Simulation summary

According to PBEsol on HSE06 geometries, a pair made of a chlorine atom occupying an oxygen lattice site and a niobium atom occupying a zirconium lattice site (Cl_O–Nb_Zr) in monoclinic zirconium(IV) oxide (charge -1, spin 1/2, on the O site with 3 Zr at a mean 2.09 Å, about C1 symmetry, nucleus: Nb with 6 O at 2.12 to 2.34 Å and 1 Cl at 2.39 Å, part of the defect and with the most spin) (remark: not checked against measurements) has a CQ(⁹³Nb) of 36.0 MHz.

According to rev-vdW-DF2, cleavage of SiH₃CH₃* into SiH₂CH₃* + H* on a Mo₃Si(110) slab terminated by Si and pre-covered by 7.4 CH₃ per nm² (slab area 1.35 × 10⁻¹⁴ cm² per cell) (remark: this method missed its lab check on clean surfaces' barriers; the layer has a lower arrangement that the search missed; the layer rearranges into a higher form than its reference, and a lower one may exist; any barrier to entering the layer is left out) has an energy of the activated complex relative to the reactant in the gas phase of -0.06 eV.

According to r2SCAN, Ta on La's site in cubic La2O3 (Ia-3) (on the 24d site with 6 O neighbours at a mean 2.45 Å) has a Bader charge on Ta for defect charge state q = +2 of 2.97 e.

At the PBEsol on rescaled r2SCAN geometries level, cleavage through a sheet of Bi on N sites in the (10-10) plane of AlN (P63mc) (wurtzite structure, 1.62 Bi per nm² or 1 per 4 primitive cells of the plane, neutral cell, cut between atomic planes 1.79 Å apart, with Al and N outermost on both sides) (remark: not checked against measurements) shows a change in work of separation per Bi solute atom vs. the undoped crystal, without surface relaxation of -3.82 eV, a maximum traction under rigid separation (estimated at the r2SCAN peak-traction opening) of 36.5 GPa and a relative change in peak traction compared with the pure crystal, estimated at the r2SCAN peak opening of -13.3 %.

At the LAK on r2SCAN geometries level, an In atom (bonded to 5 O; 2.87 Å from the defect) at interstitial H (charge -1; as a hydroxyl; nearest metals Zn at 2.5 Å, Zn at 2.6 Å, Zn at 2.7 Å, Zn at 2.7 Å and In at 2.9 Å) in amorphous indium-zinc oxide (1:3 In:Zn) (remark: such values missed their lab check, which had only other elements; a learned potential made the glass; it may ionize in a larger cell; metals trap two of the electrons, and in HSE06 such forms are almost never as stable as charge +1; includes a lasting rearrangement of the glass) shows a ¹¹⁵In nuclear quadrupole coupling constant (C_Q) of -152 MHz.

At the harmonic transition-state theory on RPBE//rev-vdW-DF2 level, the decomposition of surface-bound Si₂H₆ to surface-bound SiH₃SiH₂ and H on Ru(0001) with 5.9 coadsorbed Cl atoms per nm² (slab area 1.02 × 10⁻¹⁴ cm² per cell) shows a log10 of the reactive sticking probability at 300 °C, assuming no blocking by the layer of 0.0.

At the r2SCAN+rVV10 level, o-Hf₀.₅Zr₀.₅O₂ (Pca2₁, polar) ((011) layer under equibiaxial strain of -3%, one Hf₁₆Zr₁₆O₆₄ special quasi-random cell, domain-wall-free polarization reversal through the tetragonal phase) shows a cell volume per cation at the saddle point of 32.60 Å³ and a computed E_gap (at the transition state) of 4.68 eV.

At the HSE06 level, O interstitial near the amorphous ZrO₂/amorphous Al₂O₃ interface (in a-Al₂O₃, 1.5 Å from interface 1, bonded to 1 Al + 3 Zr for q = +2 and 3 Al + 1 Zr for q = -2) (remark: one site in one model) shows a total spin magnetic moment (q = 0) of 0.00 Bohr magnetons, a d(O–O), shortest bond of the O atom, q = 0 of 1.421 Å and an IAO charge of the O atom, charge state 0 of -0.43 e.